When CaMg2Sb2 (space group P-3m1, #164) (+1.5% biaxial strain in the (0001) plane) is calculated with DFT-PBEsol (remark: doubtful), the relative permittivity εr (electronic contribution, averaged over directions) is 10.83 and the long-wavelength index of refraction (isotropic average) is 3.291.

We ran HSE06@PBE on Al5GaP6 (space group P31m, #157) and found that its calculated Eg is 2.46 eV.

We ran PW91 on silicon and found that its calculated Eg^dir is 2.578 eV. Experiment gives it a smallest direct gap of 3.48 eV.

When Nb2Se5 (space group Pbam, #55) is calculated with DFT (r2SCAN) (remark: doubtful: the gap is so narrow that the bands may be inverted), the electron band mass is 0.32 m_e.